First-principles data

r2SCAN on HSE06 geometries gives Y$_{Ge}$ in argutite (GeO$_{2}$) (charge +1, spin 1, about C2v symmetry, nucleus: Ge with 6 O at 1.88 to 1.92 Å, 4.3 Å from the atom with the most spin, mean of 4 alike) a quadrupole coupling eQVzz/h of ⁷³Ge of 15.8 MHz and a net spin on the atom (in its Voronoi cell) of -0.001 electrons.